tetragonal Ac1 Br1 O1 in P4/nmm | HSE06 hybrid DFT | calculated Eg 5.50 eV
monoclinic zirconium niobium selenide (Zr2NbSe6) in C2/m | HSE03 | calculated Eg 0.00 eV
rhombohedral lead cadmium tin selenide (Pb2CdSnSe4) in R3m | revTPSS | calculated Eg 0.33 eV
BaSrCa2Bi2S in Fmm2 | HSE06 hybrid DFT | calculated Eg 1.19 eV
rhombohedral gold indium antimonide (Au3In3Sb) in R-3, (10-11) facet, t_film = 13.2 Å | HSEsol | calculated Eg 0.00 eV
monoclinic I1 Mg1 Sb1 Se2 in C2/m, (010) facet, t_film = 8.1 Å | r2SCAN meta-GGA | calculated Eg 1.87 eV
La3B2N4 in Immm, (100) surface, 5.4 Å film | HSE06 hybrid DFT | calculated Eg 0.00 eV
orthorhombic tin germanide (SnGe2) in Imma, (001) facet, 12.0-Å-thick slab passivated with hydrogen | optB88-vdW (remark: doubtful: the gap is so narrow that the bands may be crossed or inverted) | calculated Eg 0.05 eV
trigonal intermetallic Pd3AgCu2 in P-3m1, (10-10) facet, t_film = 9.4 Å | HSE06 hybrid DFT | calculated Eg 0.00 eV
orthorhombic plutonium cobalt carbide (PuCoC2) in Amm2 | HSEsol | calculated Eg 0.00 eV
In2Al3P4Sb in Cm, (010) surface, 6.1 Å film | HISS | calculated Eg 1.31 eV
monoclinic ordered Hf0.6Zr0.4Se2 in C2/m, isolated sheet, number of layers: 2 | HSE06+D3 | calculated Eg 1.15 eV